Computed values

LaCu₂Sb₂O₄Se₂ (I4/mmm) was studied in r²SCAN+rVV10, where its shortest Sb–O bond length equals 2.17 Å, its shortest Cu–Se bond length equals 2.44 Å and its shortest La–O bond length equals 2.47 Å.

Within r2SCAN meta-GGA, Ba₈Au₂P (C2/m) is found to have a shortest Ba–P bond length of 3.11 Å and a shortest Ba–Au bond length of 3.24 Å.

Fr₂Sr₂BiSb (P4mm) was studied in r²SCAN+rVV10, where its shortest Sr–Sb bond length equals 3.32 Å, its shortest Sr–Bi bond length equals 3.37 Å, its shortest Fr–Bi bond length equals 3.91 Å and its shortest Fr–Sb bond length equals 3.92 Å.

Rb₂PoTe₃O₁₂ (R3̄m) was studied in r2SCAN meta-GGA, where its shortest Te–O bond length equals 1.89 Å, its shortest Po–O bond length equals 2.21 Å and its shortest Rb–O bond length equals 3.17 Å.

Within r2SCAN meta-GGA, NiPd4Cu (P4/mmm) is found to have a shortest Ni–Pd bond length of 2.57 Å and a shortest Pd–Cu bond length of 2.61 Å.

C₁₅H₂₀N₂O₃ (Cc) was studied in r²SCAN+rVV10, where its shortest H–O bond length equals 0.98 Å, its shortest H–N bond length equals 1.06 Å, its shortest C–H bond length equals 1.08 Å, its shortest C–O bond length equals 1.25 Å, its shortest C–N bond length equals 1.34 Å and its minimum C–C interatomic distance equals 1.36 Å.

Within r²SCAN+rVV10, CsErS₂ (P6₃/mmc) is found to have a shortest Er–S bond length of 2.74 Å and a shortest Cs–S bond length of 3.44 Å.

Within r2SCAN meta-GGA, Rb₂Na₂CmO₄ (C2/m) is found to have a minimum Cm–O interatomic distance of 2.14 Å, a shortest Na–O bond length of 2.23 Å and a shortest Rb–O bond length of 2.74 Å.

Rb₂Ge₃Br₈ (C2/m) was studied in r²SCAN+rVV10, where its shortest Ge–Br bond length equals 2.69 Å and its shortest Rb–Br bond length equals 3.36 Å.

Within r²SCAN+rVV10, CaTmAgTe₃ (P2₁/m) is found to have a shortest Ag–Te bond length of 2.78 Å, a shortest Tm–Te bond length of 3.02 Å and a shortest Ca–Te bond length of 3.21 Å.

Nb (Fd-3m) was studied in r2SCAN meta-GGA, where its minimum Nb–Nb interatomic distance equals 2.71 Å.

Within r2SCAN meta-GGA, Sc₂Ni₃RhSi₄ (P4̄m2) is found to have a shortest Ni–Si bond length of 2.21 Å, a shortest Rh–Si bond length of 2.34 Å and a shortest Sc–Ni bond length of 2.90 Å.

Within r2SCAN meta-GGA, InGe₂NbO₈ (I4̄m2) is found to have a shortest Ge–O bond length of 1.75 Å, a shortest Nb–O bond length of 2.04 Å and a shortest In–O bond length of 2.13 Å.

Within r2SCAN meta-GGA, Y₄TeSe₂S (P2/m) is found to have a shortest Y–S bond length of 2.76 Å, a shortest Y–Se bond length of 2.79 Å and a shortest Y–Te bond length of 3.04 Å.

Within r2SCAN meta-GGA, MoNiB (Pnma) is found to have a shortest Ni–B bond length of 2.09 Å and a shortest Mo–B bond length of 2.38 Å.

Within r²SCAN+rVV10, BaPdSb₂ (Cmcm) is found to have a shortest Pd–Sb bond length of 2.67 Å and a shortest Ba–Sb bond length of 3.61 Å.

Within r2SCAN meta-GGA, Na₂ReH₉ (Pnma) is found to have a shortest Re–H bond length of 1.66 Å and a shortest Na–H bond length of 2.36 Å.

Within r2SCAN meta-GGA, HfPd4Zn3 (Pmma) is found to have a shortest Pd–Zn bond length of 2.67 Å and a shortest Hf–Pd bond length of 2.74 Å.

Within r2SCAN meta-GGA, Sr₂MnRh₄Sb₃ (P4̄m2) is found to have a shortest Mn–Rh bond length of 2.60 Å, a shortest Rh–Sb bond length of 2.60 Å and a shortest Sr–Sb bond length of 3.38 Å.

Within r2SCAN meta-GGA, CrNi₆Zn (P4/mmm) is found to have a shortest Cr–Ni bond length of 2.48 Å, a minimum Ni–Ni interatomic distance of 2.48 Å and a shortest Ni–Zn bond length of 2.50 Å.

Within r2SCAN meta-GGA, BaCaMgZn (F4̄3m) is found to have a shortest Ba–Mg bond length of 3.49 Å, a shortest Ba–Zn bond length of 3.49 Å and a shortest Ca–Mg bond length of 3.49 Å.

Within r2SCAN meta-GGA, Ca₂Zn₇F₁₈ (P1̄) is found to have a shortest Zn–F bond length of 1.93 Å and a shortest Ca–F bond length of 2.31 Å.

CaLa₃Y₃ (P1̄) was studied in r2SCAN meta-GGA, where its shortest La–Y bond length equals 3.58 Å, its minimum Y–Y interatomic distance equals 3.63 Å and its shortest Ca–Y bond length equals 3.66 Å.

Within r2SCAN meta-GGA, HfZrTiAg (P4mm) is found to have a shortest Hf–Ti bond length of 2.95 Å, a shortest Hf–Ag bond length of 3.00 Å and a shortest Zr–Ti bond length of 3.03 Å.